Simulation summary

HSE06-D3(BJ)//r²SCAN+rVV10 gives trimethylgallium adsorbed on a full inhibitor layer of aniline (bound by aniline + OH* → C6H6N* + H2O; 4.5 per nm²), less one molecule per cell, on a-Al2O3 (7.2 OH/nm²) (1.11 nm² supercell) (remark: not checked against measurements; one patch of a glass that a learned potential made; the slab has a lower form) an energy change on adsorption of the intact molecule (negative if bound) of -0.91 eV.